{"compound": "Th3Sc3Zr4Pt7Au3Pb7Sn3", "space_group": "R3m, no. 160", "method": "r2SCAN+rVV10", "bulk modulus [GPa]": 118}
{"compound": "LaSI", "space_group": "Pbca, no. 61", "method": "DFT (r2SCAN)", "bulk modulus [GPa]": 41}
{"compound": "zinc tin phosphide ZnSnP2", "space_group": "P-4m2, no. 115", "experiment": "ZnSnP2 (I-42d): formation enthalpy -86.6 kJ/mol", "method": "DFT (r2SCAN)", "formation energy [eV per atom]": -0.27}
{"compound": "CsAlWSi2N5", "space_group": "P3", "method": "r2SCAN+rVV10", "shear modulus [GPa]": 21, "Young's modulus [GPa]": 54}
{"compound": "YCu3O6", "space_group": "I41/a", "method": "HSEsol", "density [g/cm³]": 5.70, "energy above competing phases [meV/atom]": 164}
{"compound": "Na3GaWN4", "space_group": "Pnna", "method": "DFT-PBEsol", "formation energy [eV per atom]": -0.35}
{"compound": "CoPdPt2 intermetallic", "space_group": "P4/mmm, no. 123", "method": "DFT (r2SCAN)", "largest atomic moment [μB]": 2.27, "magnetisation [T]": 0.63, "size of the spin polarisation at Fermi level [%]": 51, "lead of parallel spins over the best other order [meV per magnetic atom]": 9}
{"compound": "Sc2Mg7Sn intermetallic", "space_group": "P4/mmm, no. 123", "method": "BEEF-vdW", "density [g/cm³]": 2.72, "states at Fermi level [per eV per atom]": 0.80}
{"compound": "strontium tantalum oxide Sr2Ta2O7", "space_group": "Fd-3m, no. 227", "method": "DFT (r2SCAN)", "bulk modulus [GPa]": 168}
{"compound": "FeCo4Ga5 intermetallic", "space_group": "P4/mmm, no. 123", "method": "DFT (r2SCAN)", "density [g/cm³]": 8.93, "energy above competing phases [meV/atom]": 75, "cohesive energy [eV/atom]": 3.92, "states at Fermi level [per eV per atom]": 0.23}
{"compound": "KBa5BiZn3Ge5O21", "space_group": "P21", "system": "element: O", "method": "r2SCAN+U", "energy of a vacancy of O in a face [eV]": -0.77}
{"compound": "Ag5Al intermetallic", "space_group": "P-62m, no. 189", "method": "DFT (r2SCAN)", "shear modulus [GPa]": 29, "Young's modulus [GPa]": 80}